Mo₃O₂S₇ [Amm2]
functional: an optimally tuned hybrid (PBE-based)
tuned percentage of short-range HF exchange: 4.4 %
⟨r²⟩ − ⟨r⟩² of the Wannier function used for tuning: 4.12 Å²

F–Si–CH₂–Si(O)(O)–CN dimer under +1% strain
functional: r2SCAN ΔSCF with a full core hole
ΔEB(O 1s): -0.58 eV
ΔEB(Si 2p) of the right atom: 2.93 eV

2.6 um of 2H-Al₂GaInN₄ at a doping level of 1E16/cm3
functional: VASP (mBJ)
breakdown voltage: 883 V
E_max at breakdown: 3.63 MV/cm
log10 of the tunneling current density at breakdown: -2.55 A/cm²
electric field for an electron ionisation coefficient of 10⁴ cm⁻¹: 4.03 MV/cm

LaScSi [P4/nmm]
functional: r2SCAN
crystal density: 4.59 g/cm^3
cohesion energy: 4.91 eV/atom
DOS at the Fermi level: 0.595 per eV per atom

aluminum-doped 4H-SiC with a doping concentration of 10^20.2 cm⁻³, grown at 1700 °C and anion share 1
functional: VASP (PBEsol)
log10 of the hole concentration in cm⁻³: 19.77
acceptor level EA: 0.160 eV
compensating charge density (log10 of the value in cm⁻³): 16.05
supersaturation (μ − μ_sat): -0.0389 eV

crystal of AlN grown at anion share 1 and a temperature of 1100 °C, with magnesium doping of 10^16 per cm³
functional: VASP (PBEsol)
acceptor level EA: 0.253 eV

Tl₂BeTe₂ [P-4m2]
functional: r2SCAN+rVV10
volume: 29.0 Å3/atom

Pt₂In₃ [P-3m1], compare: mixture
functional: RPBE
volume V from the Hammer–Hansen–Nørskov functional (RPBE): 21.31 Å3/atom
E_form (GGA-RPBE): -0.455 eV/atom